First-principles data

- amorphous-phase InGaZnO₄, O atom (bonded to 1 In, 1 Ga and 2 Zn; to 1 In, 1 Ga and 1 Zn without the defect; 3.35 Å from the defect) at interstitial H (charge -1; as a hydroxyl; nearest metals Zn at 2.4 Å, In at 2.6 Å, In at 2.6 Å, Zn at 2.8 Å and In at 3.2 Å): r2SCAN (remark: such values missed their lab check; a learned potential made the glass; it may ionize in a larger cell; metals trap two of the electrons, and in HSE06 such forms are almost never as stable as charge +1; includes a lasting rearrangement of the glass) C_Q (e²qQ/h) of ¹⁷O 2.05 MHz, EFG tensor asymmetry 0.89
- amorphous In-Ga-Zn oxide (In:Ga:Zn = 5:1:3), O atom (bonded to 2 In and 1 Ga; 3.60 Å from the defect) at an O vacancy (charge 0; the missing O was bonded to 1 Ga and 2 Zn; nearest metals Ga at 1.6 Å, Zn at 1.7 Å, Zn at 1.8 Å, In at 3.0 Å and Ga at 3.4 Å): HSE06 on r2SCAN geometries (remark: such values missed their lab check; a learned potential made the glass; the sign means little, as η is near 1) C_Q (e²qQ/h) of ¹⁷O -4.67 MHz
- In-Ga-O in the amorphous phase (In:Ga at. ratio 3:1), O atom (bonded to 4 In; 3.12 Å from the defect) at interstitial H (charge +1; as a hydroxyl; nearest metals Ga at 2.3 Å, In at 2.6 Å, In at 2.8 Å, In at 3.0 Å and In at 3.0 Å): r2SCAN (remark: such values missed their lab check; a learned potential made the glass) C_Q (e²qQ/h) of ¹⁷O 3.28 MHz, EFG tensor asymmetry 0.50
- a-In–Ga–Zn–O with cation ratio In:Ga:Zn = 3:1:2, O atom (bonded to 1 In and 2 Ga; to 2 In and 2 Ga without the defect; 2.95 Å from the defect) at interstitial H (charge +1; as a hydroxyl; nearest metals In at 2.5 Å, Zn at 2.5 Å, Zn at 2.5 Å, Ga at 2.7 Å and Ga at 3.0 Å): r2SCAN (remark: such values missed their lab check; a learned potential made the glass) C_Q (e²qQ/h) of ¹⁷O 4.71 MHz, EFG tensor asymmetry 0.20
- In-Ga-O in the amorphous phase (In:Ga at. ratio 1:1), O atom (bonded to 1 In and 2 Ga; 3.60 Å from the defect) at an O vacancy (charge 0; the missing O was bonded to 2 In and 1 Ga; nearest metals Ga at 1.5 Å, In at 1.7 Å, In at 2.7 Å, Ga at 3.1 Å and Ga at 3.2 Å): HSE06 on r2SCAN geometries (remark: such values missed their lab check; a learned potential made the glass) C_Q (e²qQ/h) of ¹⁷O 5.01 MHz
- amorphous In-Ga-Zn oxide (In:Ga:Zn = 2:1:1), O atom (bonded to 2 In and 1 Ga; 4.00 Å from the defect) at an O vacancy (charge 0; the missing O was bonded to 1 In, 1 Ga and 1 Zn; nearest metals Ga at 1.5 Å, In at 1.7 Å, Zn at 2.0 Å, Ga at 3.1 Å and Zn at 3.5 Å): HSE06 on r2SCAN geometries (remark: such values missed their lab check; a learned potential made the glass) C_Q (e²qQ/h) of ¹⁷O 5.41 MHz
- amorphous-phase In₂O₃, O atom (bonded to 3 In at 2.07 to 2.13 Å) (the higher in coupling of 2 such), defect-free, quenched sample 2: r2SCAN with semicore states (remark: such values missed their lab check; a learned potential made the glass) C_Q (e²qQ/h) of ¹⁷O 5.72 MHz
- a-In–Ga–Zn–O with cation ratio In:Ga:Zn = 1:2:1, O atom (bonded to 1 In and 2 Ga; 3.95 Å from the defect) at an O vacancy holding two H (charge +2; as one H on metal and a hydroxyl; the missing O was bonded to 2 In, 1 Ga and 1 Zn; nearest metals Zn at 2.0 Å, Ga at 2.1 Å, In at 2.5 Å, In at 2.9 Å and Ga at 3.2 Å): r2SCAN (remark: such values missed their lab check; a learned potential made the glass) C_Q (e²qQ/h) of ¹⁷O 4.84 MHz, EFG tensor asymmetry 0.40